Simulation summary

Task: estimate the DFT (PBE) result for ordered Ba0.5Sr0.5ZrO3 [Pmm2, #25] (biaxially strained by -0.75% in the (001) plane).
Answer: strain energy 1.584 meV/atom and avg. in-plane stress (+ = tension) -2.288 GPa